When hydroxylated anatase TiO2 (001) (4.7 terminal OH nm⁻²) loaded with 4.7 HF nm⁻² (cell area 1.28 nm²) is calculated with rev-vdW-DF2//r2SCAN+rVV10 (remark: a rebuilt layer, which a real surface needn't reach), the modification-induced vacuum level shift, measured against the potential deep inside the slab is -0.35 eV.

When S-substituted wurtzite ZnO(10-10) (4.5 O per nm² replaced, starting from the bare surface) (cell area 1.34 nm²) is calculated with RPBE//r2SCAN+rVV10, the modification-induced vacuum level shift, measured against the potential deep inside the slab is 0.68 eV.

We ran RPBE//r2SCAN+rVV10 on OH-covered m-ZrO2(-111) with 4.5 nm⁻² bridge-bonded OH, after one-for-one Cl-for-OH exchange of 0.8 OH nm⁻² (cell area 1.33 nm²) and found that its modification-induced vacuum level shift, measured against the potential deep inside the slab is 0.31 eV.

When the (111) surface of cubic bixbyite In2O3, initially clean, following adsorption of 3.4 HF nm⁻² (cell area 1.78 nm²) is calculated with r2SCAN+rVV10 (remark: a rebuilt layer, which a real surface needn't reach), the modification-induced vacuum level shift, measured against the potential deep inside the slab is 0.01 eV.

We ran HSE06//r2SCAN+rVV10 on diamond (100) surface, initially bare with (2×1) symmetric dimers, with 19.8 × 10¹⁴ H atoms/cm² adsorbed (cell area 1.01 nm²) (remark: a rebuilt layer, which a real surface needn't reach; r2SCAN+rVV10 missed its lab check on level shifts; r2SCAN+rVV10's magnetism here may be an artefact) and found that its modification-induced vacuum level shift, measured against the potential deep inside the slab is -2.81 eV.

When HF-dosed β-Si3N4(0001) with 6.0 nm⁻² NH2 and 6.0 nm⁻² NH, at HF coverage 2.7 nm⁻² (cell area 1.50 nm²) is calculated with r2SCAN+rVV10, the modification-induced vacuum level shift, measured against the potential deep inside the slab is 0.51 eV.

When a rearranged form of amorphous InGaZnO4 with OH, after replacing 6.9 OH per nm² by Cl (1.16 nm² cell) is calculated with r2SCAN+rVV10 (remark: a rebuilt layer, which a real surface needn't reach; one patch of a glass that a learned potential made), the modification-induced vacuum level shift, measured against the potential deep inside the slab is 1.61 eV.

When Si0.5Ge0.5(100)-(2×1) with one H per dimer atom, after substituting I for 4.9 H per nm² (cell area 1.23 nm²) is calculated with r2SCAN+rVV10 (remark: one random arrangement of the alloy; this method missed its lab check on level shifts), the modification-induced vacuum level shift, measured against the potential deep inside the slab is 0.75 eV.

We ran HSE06//r2SCAN+rVV10 on the H-terminated Si(110) surface, one H atop each top Si atom, after Cl substitution of 4.8 H nm⁻² (cell area 1.25 nm²) (remark: r2SCAN+rVV10 missed its lab check on level shifts) and found that its modification-induced vacuum level shift, measured against the potential deep inside the slab is 0.86 eV.

When rearranged OH-terminated amorphous SiO2 after adsorption of 0.7 HF/nm² (cell area 1.45 nm²) is calculated with r2SCAN+rVV10 (remark: a rebuilt layer, which a real surface needn't reach; one patch of a glass that a learned potential made), the modification-induced vacuum level shift, measured against the potential deep inside the slab is 0.35 eV.

When rearranged OH-terminated amorphous Al2O3 after adsorption of 5.4 HF/nm² (cell area 1.11 nm²) is calculated with RPBE//r2SCAN+rVV10 (remark: a rebuilt layer, which a real surface needn't reach; one patch of a glass that a learned potential made), the modification-induced vacuum level shift, measured against the potential deep inside the slab is 0.49 eV.

When HfO2 (amorphous, initially bare) after 2-for-1 substitution of F for O at 2.5 O sites per square nanometer (cell area 1.20 nm²) is calculated with HSE06//r2SCAN+rVV10 (remark: a rebuilt layer, which a real surface needn't reach; one patch of a glass that a learned potential made), the modification-induced vacuum level shift, measured against the potential deep inside the slab is 0.15 eV.